Computed values

| crystal | symmetry | system | method | remark | result |
|---|---|---|---|---|---|
| C<sub>10</sub>H<sub>8</sub>BrN<sub>3</sub>O<sub>2</sub> | P2<sub>1</sub>/m | (001)-plane biaxial strain: +2% | r²SCAN+D3(BJ) | doubtful: the k-points may have missed a band edge, or a crossing of bands | m<sub>h</sub>* (harmonic average over directions) 5.239 m_0 |
| RhCu<sub>2</sub>Al<sub>4</sub> | Cmmm | (001) biaxial strain, ε<sub>∥</sub> = +2%, ε<sub>⊥</sub> = 0 | LDA | - | calculated E<sub>gap</sub> 0.00 eV |
| Ba<sub>4</sub>MgAgSn<sub>4</sub> | Cm | +6.75% [100]/[010] shear strain | GGA-PBEsol | - | DOS within ~0.2 eV of E<sub>F</sub> 0.470 states/eV per atom; energy difference ΔE with respect to the unstrained lattice 9.744 meV atom⁻¹; shear stress component 1.383 GPa |
| SrMgZnF<sub>6</sub> | P312 | - | r²SCAN | - | average volume per atom 13.9 Å^3/atom |